Calculated properties

Crystal	System	Method	Remark	Result
Si(100)-p(2×2) (clean, buckled dimers)	surface Si atom (bonded to H and 3 Si; 0.3 Å below the adsorbate-free surface's top heavy atom) beside reacted CF3COOH (split into C2F3O2 (on Si) and H (on Si)), surface coverage 0.85 nm⁻²	r2SCAN on r2SCAN+rVV10 geometries	other products may be lower	Bader charge of Si (ground state) 0.81 e; Bader charge of Si (with the core hole, counting its charge) -0.75 e
polar orthorhombic (Pca21) ZrO2 with Mg on 3.12% of the cation sites and compensating vacancies on 1.56% of the O sites	(111) film at -2% biaxial strain, one quasi-random Zr31MgO63 cell	r2SCAN+rVV10	-	volume per cation site 33.17 Å³; mean polar displacement of the anions from their fluorite sites 0.286 Å; mean in-plane stress (positive if tensile) -7.5 GPa